crystal, symmetry, theory, result
HfNbMn2, "P4/mmm, No. 123", DFT (r2SCAN), principal EFG component Vzz at the Hf site 1.85 ×10²¹ V/m²; Hf-site field-gradient asymmetry parameter 0.00; magnitude of CQ(Hf) 151 MHz; highest zero-field quadrupole resonance frequency of the Hf nuclei 32.3 MHz; principal EFG component Vzz at the Nb site -1.81 ×10²¹ V/m²; Nb-site field-gradient asymmetry parameter 0.00
C18H10Cl2O2S2, "P-1, No. 2", r2SCAN+rVV10, principal EFG component Vzz at the O site -16.2 ×10²¹ V/m²; O-site field-gradient asymmetry parameter 0.15; magnitude of CQ(O) 10.0 MHz; highest zero-field quadrupole resonance frequency of the O nuclei 2.99 MHz; principal EFG component Vzz at the S site -18.6 ×10²¹ V/m²; S-site field-gradient asymmetry parameter 0.97
CsTlSiF6, "P312, No. 149", DFT (r2SCAN), principal EFG component Vzz at the Si site 0.105 ×10²¹ V/m²; Si-site field-gradient asymmetry parameter 0.00; principal EFG component Vzz at the F site 11.7 ×10²¹ V/m²; F-site field-gradient asymmetry parameter 0.13
Hf4ZrC5, "I4/m, No. 87", DFT (r2SCAN), principal EFG component Vzz at the Hf site -0.93 ×10²¹ V/m²; Hf-site field-gradient asymmetry parameter 0.14; magnitude of CQ(Hf) 75.5 MHz; highest zero-field quadrupole resonance frequency of the Hf nuclei 16.2 MHz; principal EFG component Vzz at the Zr site -0.74 ×10²¹ V/m²; Zr-site field-gradient asymmetry parameter 0.00
TiNiAl, P-62m, DFT (r2SCAN), principal EFG component Vzz at the Ti site 1.67 ×10²¹ V/m²; Ti-site field-gradient asymmetry parameter 0.54; magnitude of CQ(Ti) 9.96 MHz; highest zero-field quadrupole resonance frequency of the Ti nuclei 2.07 MHz; principal EFG component Vzz at the Al site 1.18 ×10²¹ V/m²; Al-site field-gradient asymmetry parameter 0.12
C12H18AgN5O3S, "Pmn2_1, No. 31", r2SCAN+rVV10, principal EFG component Vzz at the Ag site 10.0 ×10²¹ V/m²; Ag-site field-gradient asymmetry parameter 0.80; principal EFG component Vzz at the S site -1.79 ×10²¹ V/m²; S-site field-gradient asymmetry parameter 0.10; magnitude of CQ(S) 3.00 MHz; highest zero-field quadrupole resonance frequency of the S nuclei 1.50 MHz
Tl2ThBr6, "P2_1/c, No. 14", r2SCAN+rVV10, principal EFG component Vzz at the Tl site -3.46 ×10²¹ V/m²; Tl-site field-gradient asymmetry parameter 0.38; principal EFG component Vzz at the Th site -3.92 ×10²¹ V/m²; Th-site field-gradient asymmetry parameter 0.98; magnitude of CQ(Th) 295 MHz; highest zero-field quadrupole resonance frequency of the Th nuclei 78.2 MHz
MgInCl3, "Pnma, No. 62", r2SCAN+rVV10, principal EFG component Vzz at the Mg site 0.37 ×10²¹ V/m²; Mg-site field-gradient asymmetry parameter 0.59; magnitude of CQ(Mg) 1.76 MHz; highest zero-field quadrupole resonance frequency of the Mg nuclei 0.498 MHz; principal EFG component Vzz at the In site -2.80 ×10²¹ V/m²; In-site field-gradient asymmetry parameter 0.68
YScTe2, "R3m, No. 160", r2SCAN+rVV10, principal EFG component Vzz at the Y site -0.38 ×10²¹ V/m²; Y-site field-gradient asymmetry parameter 0.00; principal EFG component Vzz at the Sc site -0.79 ×10²¹ V/m²; Sc-site field-gradient asymmetry parameter 0.00; magnitude of CQ(Sc) 4.22 MHz; highest zero-field quadrupole resonance frequency of the Sc nuclei 0.904 MHz
Li5SiP3, "Cc, No. 9", DFT (r2SCAN), principal EFG component Vzz at the Si site 8.04 ×10²¹ V/m²; Si-site field-gradient asymmetry parameter 0.07
Ca3PdSi3, "Cmcm, No. 63", DFT (r2SCAN), principal EFG component Vzz at the Pd site 6.90 ×10²¹ V/m²; Pd-site field-gradient asymmetry parameter 0.43; magnitude of CQ(Pd) 110 MHz; highest zero-field quadrupole resonance frequency of the Pd nuclei 31.9 MHz
PbCd(BO3)2, "R-3, No. 148", DFT (r2SCAN), principal EFG component Vzz at the Pb site -3.14 ×10²¹ V/m²; Pb-site field-gradient asymmetry parameter 0.00; principal EFG component Vzz at the Cd site -4.11 ×10²¹ V/m²; Cd-site field-gradient asymmetry parameter 0.00; principal EFG component Vzz at the B site 2.69 ×10²¹ V/m²; B-site field-gradient asymmetry parameter 0.00